DFT results

Q: What does B2GP-PLYP-D3(BJ)//ωB97X-D3(BJ) give for the gas-phase dissociation TeH(OEt) → Te(OEt) + H (remark: not checked against measurements)?
A: The bond dissociation energy D_0 is 2.53 eV.

Task: estimate the PBE0-D3(BJ)//ωB97X-D3(BJ) result for the gas-phase dissociation Sc(SiH3)Cl2 → ScCl2 + SiH3 (remark: not checked against measurements).
Answer: bond dissociation energy D_0 2.43 eV